Ba2 O11 P2 Se1 Zn2 (P2$_1$/c) by hybrid DFT (HSE06) -> computed band-gap energy 6.3 eV
As1 Se3 Tl3 (R3m), neutral selenium monovacancy by DFT (r2SCAN) -> change in total cell magnetization due to one vacancy 0.00 μ_B
Ag2CdSiTe2S2 (C2) by r²SCAN+rVV10 -> ΔE$_f$ -0.3 eV/atom
S3 Sr1 (P$\bar{4}$2$_1$m) by DFT (r2SCAN) -> average volume per atom 23 Å³/atom
O4 Se3 Sm4 (Amm2) by r²SCAN+rVV10 -> ΔE$_f$ -3.1 eV/atom
Bi2 Ge2 S5 (P$\bar{3}$m1) by HSE06+D3 -> computed minimum direct band gap 0.85 eV, computed SOC-corrected band gap 0.46 eV, density 6.03 g cm⁻³, decomposition energy ΔE$_d$ (compound minus competing phases) 87 meV/atom
Ag1 In1 Te4 Zn2 (I$\bar{4}$2m), neutral tellurium monovacancy, in the tellurium-rich limit by r²SCAN+rVV10 -> E$_{form}$ 2.4 eV
Al2 Pt3 Y1 (Imma), (101) surface by DFT (r2SCAN) -> ΔE$_{ads}$ of undissociated H$_2$S at the r²SCAN level -0.79 eV
Hf4 N5 Nb1 (I4/m), (100) surface by DFT (r2SCAN) -> E$_{vac}$ − E$_F$ 2.5 eV
Ca1 Pb1 Sr1 (Pnma) by optB86b-vdW -> density 5.32 g cm⁻³, decomposition energy ΔE$_d$ (compound minus competing phases) -30 meV/atom
Cd2SeS (Pna21) by the study of doping limits (r²SCAN, against HSE06's band edges) -> lowest Fermi level attainable by p-type doping, referenced to the VBM -0.14 eV, n-type Fermi-level pinning position below the conduction band edge -0.931 eV
Zn15OsO16 (P1), (11-1) surface by DFT (r2SCAN) -> surface energy σ 1.0 J m⁻²
Ti2CdC (P63/mmc) by DFT (r2SCAN) -> total magnetic moment per atom 0.0 μB/atom
antiperovskite Mn$_3$InN, neutral nitrogen monovacancy by DFT (r2SCAN) -> change in total cell magnetization due to one vacancy 1.04 μ_B
Hf11 N8 O12 Ti1 (Pmm2), neutral nitrogen monovacancy, in the nitrogen-rich limit by DFT (r2SCAN) -> E$_{form}$ 2.9 eV
Mo1 Ta1 Ti1 (C2/m) by r²SCAN+rVV10 -> total magnetic moment per atom 0.0 μB/atom
Cs1 Ga1 H3 (C2/m) by DFT (r2SCAN) -> average volume per atom 20 Å³/atom
Au3 Bi4 Y3 (I$\bar{4}$3d) by DFT (r2SCAN) -> computed band-gap energy 0.5 eV
LaSbS3 (P212121) by DD-RSH-CAM with spin-orbit coupling -> computed smallest vertical gap relative to the band gap E$_g$, both from DD-RSH-CAM 0.44 eV
O4 Sn1 Sr2 (Cmce), interstitial copper by r²SCAN, against HSE06's band edges -> position of the defect's donor level below E$_{CBM}$ 0.22 eV, acceptor level position above E$_v$ 4.38 eV, ionisation energy of the defect's deepest level with respect to the closer band edge 1.82 eV
chalcopyrite MgSnAs2 (I-42d) by DFT (LDA) -> total magnetic moment per atom 0.0 μB/atom
Pt7 Sc1 (Fm$\bar{3}$m), neutral platinum monovacancy by r²SCAN with the RPA's correction -> RPA-corrected platinum vacancy formation energy 1.47 eV
ZnAlAsSe (Pmn21) by r²SCAN+rVV10 -> density 4.53 g cm⁻³, decomposition energy ΔE$_d$ (compound minus competing phases) 2 meV/atom, E$_{coh}$ 3.51 eV/atom
Cd5 S1 Te4 (R3m) by hybrid DFT (HSE06) -> computed minimum direct band gap 1.13 eV, computed SOC-corrected band gap 0.83 eV
B6 K1 (Pm$\bar{3}$m), (111) surface by DFT (r2SCAN) -> E$_{vac}$ − E$_F$ 4.5 eV
Ti$_2$SnC MAX phase (P6$_3$/mmc), (10$\bar{1}$0) surface, slab: large by RPBE -> E$_{ad}$ of H using RPBE 0.13 eV, ΔE_OH* (RPBE) -0.87 eV, RPBE-calculated ΔE$_{ads}$(H) − ΔE$_{ads}$(OH) 1.00 eV
Li2 Mg1 O13 Si5 V1 (P$\bar{1}$) by DFT (r2SCAN) (remark: the magnetic order is undecided) -> maximum on-site magnetic moment 2.21 μ_B, saturation magnetisation μ_0M_s 0.00 T, energy gain of the FM state over the most stable alternative spin configuration -0.3 meV per magnetic atom
Cu5Al3 (Cmmm), (010) surface by DFT (r2SCAN) -> surface energy σ 1.4 J m⁻²
Br2 Pb2 Se1 (P$\bar{3}$m1) by r²SCAN+rVV10 -> bulk modulus 24 GPa
Ge8Te7Se (R3m), (01-15) surface by r²SCAN+rVV10 -> surface energy σ 0.4 J m⁻²
Al1 As1 Ga2 Te3 (P222$_1$) by hybrid DFT (HSE06) -> computed minimum direct band gap 1.31 eV, computed SOC-corrected band gap 1.17 eV
Al1 Ni6 Ta1 (P6$_3$/mmc), interstitial copper by DFT (r2SCAN) -> binding energy for single-Cu insertion -4.15 eV, partial atomic volume of a single added Cu atom 17.5 Å³, net cell magnetic moment change ΔM for one added Cu atom 0.00 μ_B